Calculated properties

Calculations on the (110) surface of Sn6SiO8 (F-43m) with r2SCAN yield a surface energy σ of 0.44 J m⁻².
Calculations on the (101) surface of Mo4C3 (C2/m) with LDA yield a surface energy σ of 1.96 J m⁻².
With r²SCAN+rVV10, we obtain for the (001) surface of MgCd3Te4 (Amm2) a surface energy σ of 0.46 J m⁻².
With r2SCAN, we obtain for Zr$_3$Al$_2$SiN(211) (Fd$\bar{3}$m, No. 227) a surface energy σ of 1.65 J m⁻².
Calculations on CsRb$_3$Hf$_4$Ge$_3$O$_{16}$(001) (P1, No. 1) with r2SCAN (remark: may be polar) yield a surface energy σ of 0.86 J m⁻².
With r²SCAN+rVV10, we obtain for RbAuH$_3$(301) (I4/mmm, No. 139) a surface energy σ of 0.32 J m⁻².
With r2SCAN, we obtain for a (211) slab of tristrontium silicate (Sr$_3$SiO$_5$) (P4/ncc, No. 130) a surface energy σ of 1.20 J m⁻².
Calculations on the (01-11) surface of Na2SrS2 (P-3m1) with r2SCAN yield a surface energy σ of 0.38 J m⁻².